Computed values

crystal; symmetry; functional; number of electrons in occupied 6s states per Tl atom; occupied Tl 6s band center relative to the valence band maximum [eV]; number of electrons in occupied 6p states per Tl atom; number of electrons in occupied 3d states per Sc atom; number of electrons in occupied 4s states per Ga atom; occupied Ga 4s band center relative to the valence band maximum [eV]
rhombohedral Tl2ScGaI6; R3, no. 146; r²SCAN+rVV10; 2.0; -4.40; 0.9; 1.6; 1.9; -3.40